Computed values

Task: estimate the OFR2 result for U2MoWN8 in I4/mmm (remark: doubtful: the cell and its end members may not have kept one structure).
Answer: formation energy referenced to the P4/mmm phases of UWN4 and UMoN4 -0.943 meV per atom